DFT results

With r2SCAN+D3(BJ), we obtain for post-perovskite magnesium metasilicate (+1.2% axial strain in the [100] direction) an electron effective mass of 0.39 m0.
With TASK, we obtain for PbMg2As2O8 (R-3) an electron effective mass of 0.76 m0.
With rVV10, we obtain for C2H12F6N2Si (C2/c) an electron effective mass of 0.96 m0.
Calculations on 2H-silver aluminate (sheared by +6.75% between the [0001] and [11-20] axes) with PBEsol+D3(BJ) yield an electron effective mass of 0.49 m0.
Calculations on PbAg₂C₂O₆ (P-3, No. 147) (constrained to the CaAg₂C₂O₆ lattice) with mBEEF yield an electron effective mass of 1.21 m0.
Calculations on C16H6S6 (C2/c) (at 6 GPa) with EV93 yield an electron effective mass of 2.31 m0.
Calculations on Al₆Se₅S (P3m1, No. 156) (under an applied pressure of 1.5 GPa) with TASK (remark: doubtful) yield an electron effective mass of 0.50 m0.
Calculations on La2AgAuO4 (P-1) (+2% uniaxial strain along [010], other dimensions held) with HSE06 yield an electron effective mass of 0.60 m0.
With PBEsol, we obtain for Ba₃Gd₂Se₆ (I4/mmm, No. 139) an electron effective mass of 0.91 m0.
With PBEsol, we obtain for Tl2TeCl4Br2 (I4/mmm) an electron effective mass of 0.44 m0.
With PBEsol+D3, we obtain for wurtzite copper hydride (+2.4% biaxial strain in (0001), no Poisson relaxation) (remark: doubtful) an electron effective mass of 0.17 m0.
With PBEsol, we obtain for Ga2Al4P3As3 (Pm) (-1% biaxial strain in the (001) plane) an electron effective mass of 0.33 m0.
With HSE06, we obtain for Rb3SbO4 (Imm2) an electron effective mass of 0.46 m0.
With HSE06+D3, we obtain for C₈H₂₀AuF₆N₄P (C2/m, No. 12) (remark: doubtful) an electron effective mass of 1.90 m0.
With LDA, we obtain for cesium hexafluorostannate (Fm-3m, No. 225) an electron effective mass of 0.71 m0.
Calculations on Au₃Sc₃S₃Te₂Se (Cm, No. 8) with HSE06 yield an electron effective mass of 0.50 m0.